DFT results

## gas-phase reaction W(OtBu)5 → W(OtBu)4 + OtBu
PBE0-D3(BJ) results
remark: not checked against measurements
bond dissociation enthalpy at 298 K: 280.2 kJ mol⁻¹
ΔS of reaction at T = 298 K and p = 1 bar: 228 J/(mol K)

## the gas-phase reaction TeH(iBu) → TeH + iBu
CCSD(T)//PBE0-D3(BJ) results
remark: spin-orbit coupling is treated only roughly
bond dissociation enthalpy at 298 K: 220.2 kJ mol⁻¹

## gas-phase reaction Nb(NtBu)I3 → Nb(NtBu)I2 + I
CCSD(T)//PBE0-D3(BJ) results
remark: not checked against measurements
bond dissociation enthalpy at 298 K: 308.8 kJ mol⁻¹

## gas-phase reaction PtCl3 → PtCl2 + Cl
ωB97M-V//PBE0-D3(BJ) results
remark: not checked against measurements; spin-orbit coupling is treated only roughly
bond dissociation enthalpy at 298 K: 176.5 kJ mol⁻¹
ΔG (298 K, 1 bar): 147 kJ mol⁻¹
ΔG (500 K, 1 bar): 127 kJ mol⁻¹
ΔG (700 K, 1 bar): 105 kJ mol⁻¹